First-principles data

## HfO₂ in Pca2₁, substitutional titanium impurity at the hafnium site (Ti_Hf), charge -1, spin 1/2, about C1 symmetry, nucleus: O with 1 Ti at 2.03 Å and 2 Hf at 2.10 Å, 2.03 Å from the atom with the most spin
PBEsol on HSE06 geometries results
remark: the electron may be partly the host's own
isotropic ¹⁷O hyperfine coupling a: 4.72 MHz
axial ¹⁷O hyperfine coupling b (A∥ = a + 2b): -1.33 MHz
quadrupole coupling eQVzz/h of ¹⁷O: 1.65 MHz
net spin on the atom (in its Voronoi cell): 0.013 electrons